First-principles data

At the SCAN+rVV10 level, the (100) surface plane of SrMg₂O₃ [Immm] (10.0 Å film) shows a conduction band minimum below the vacuum level of 1.90 eV.

According to DFT (r2SCAN), a (001) film of LuVO4 (about 8 Å thick (on the ordered crystal's own axes), with S for the outermost O) has a conduction band minimum below the vacuum level of 5.72 eV.

According to hybrid DFT (HSE06), the (112̄0) surface plane of Sr₂Au₂PAs [P6̄m2] (6.6 Å film) has a conduction band minimum below the vacuum level of 3.72 eV.

At the optB88-vdW level, the (010) surface of CdZnSeTe [Cc] (12.9 Å film) shows a conduction band minimum below the vacuum level of 4.18 eV.

At the N12 level, the (010) surface plane of CdHg₂Te₃ [Cc] (20.7 Å film) shows a conduction band minimum below the vacuum level of 4.37 eV.

At the hybrid DFT (HSE06) level, the (100) surface of Sr5Se4Te [I4/m] (9.9 Å film) shows a conduction band minimum below the vacuum level of 1.94 eV.

According to hybrid DFT (HSE06), the (001) surface plane of aluminum monophosphide [P4₂/mnm] (3.9 Å film) has a conduction band minimum below the vacuum level of 3.33 eV.

According to HSE06+D3, a sheet of Sr2TeBr2 [R-3m] (2 layers) has a conduction band minimum below the vacuum level of 2.68 eV.

At the HSE03 level, the (010) surface plane of ordered Sc₀.₇₅Al₀.₂₅N [Pmmn] (11.1 Å film) shows a conduction band minimum below the vacuum level of 2.89 eV.

At the rVV10 level, a 2D sheet of In₃Ga₃S₂Te₄ [Cm] (2 layers) shows a conduction band minimum below the vacuum level of 4.49 eV.

According to DFT (r2SCAN), the (010) surface plane of ordered LiBr₀.₅I₀.₅ [Cm] (6.5 Å film) has a conduction band minimum below the vacuum level of 1.57 eV.

According to optB88-vdW, the (112̄0) surface plane of silver aluminum diselenide [P3m1] (3.7 Å film) has a conduction band minimum below the vacuum level of 3.42 eV.

According to DFT (r2SCAN), the (112̄0) surface plane of ordered Mg₀.₂₅Hg₀.₇₅Te [R3m] (4.6 Å film) has a conduction band minimum below the vacuum level of 3.53 eV.

At the HSE06+D3(BJ) level, a 2D sheet of titanous chloride [C2/c] (1 layer) (remark: doubtful: this k-mesh is coarse for a metal) shows a conduction band minimum below the vacuum level of 4.47 eV.

At the DFT (LDA) level, the (010) surface plane of InAl₂Sb₃ [Imm2] (6.7 Å film) shows a conduction band minimum below the vacuum level of 4.75 eV.

At the hybrid DFT (HSE06) level, the (010) surface plane of double perovskite Sc₂MnNiO₆ (8.0 Å film) (remark: not the ground state) shows a conduction band minimum below the vacuum level of 4.35 eV.

According to DFT (r2SCAN), the (110) surface plane of Ba₂Sn₃O₈ [C2/m] (5.7 Å film) has a conduction band minimum below the vacuum level of 2.48 eV.

According to hybrid DFT (HSE06), a neutral Pt-on-Hf antisite (site 1 of 2) in a sheet of Hf3PtS8 (36-atom cell) has a conduction band minimum below the vacuum level of 4.74 eV.

At the optPBE-vdW level, the (010) surface of Ga4AlP3Sb2 [Cm] (8.1 Å film) shows a conduction band minimum below the vacuum level of 4.17 eV.

According to hybrid DFT (HSE06), the (100) surface plane of AgCd₂GaS₄ [I4̄2m] (14.4 Å film) has a conduction band minimum below the vacuum level of 4.87 eV.

According to r2SCAN+SOC, the (110) surface plane of Ba₂CaTeO₆ [Fm3̄m] (11.8 Å film) has a conduction band minimum below the vacuum level of 2.47 eV.

According to HISS+SOC, the (100) surface plane of Mg₂ZnSSe₂ [Cmc2₁] (12.3 Å film) has a conduction band minimum below the vacuum level of 3.00 eV.

According to mBEEF, a 2D sheet of HgGaTeI [P3m1] (1 layer) (remark: doubtful) has a conduction band minimum below the vacuum level of 4.02 eV.

According to hybrid DFT (HSE06), the (100) surface plane of Cd₃SnSe₄ [I4̄2m] (6.2 Å film) has a conduction band minimum below the vacuum level of 4.61 eV.